Simulation summary

[transition-state theory on rev-vdW-DF2//r2SCAN+rVV10 (no better than guessing on published processes)] bare Ru(0001) vs. a-SiO2 (4.1 OH/nm²), initial uptake of RuO4 after the inhibitor N,N-dimethylaniline (100 Pa; a full layer wherever it stays), precursor supplied at 10 Pa (remark: this method missed its lab check on sticking probabilities; first steps on ideal surfaces, not a film's selectivity; one patch of a glass that a learned potential made; the limits are for a further step that takes 1 s or no time; the slab has a lower form; this approach missed its lab check on selectivity; uptake on Ru(0001) may be too high): lower limit of log10 of the uptake-rate ratio Ru(0001)/SiO2 at 150 °C = 12.2, lower limit of log10 of the uptake-rate ratio Ru(0001)/SiO2 at 250 °C = 10.7, lower limit of log10 of the uptake-rate ratio Ru(0001)/SiO2 at 350 °C = 9.6, upper estimate of log10 of the uptake rate on Ru(0001) relative to SiO2 at 150 °C = 24.7, upper estimate of log10 of the uptake rate on Ru(0001) relative to SiO2 at 250 °C = 23.1, upper estimate of log10 of the uptake rate on Ru(0001) relative to SiO2 at 350 °C = 21.9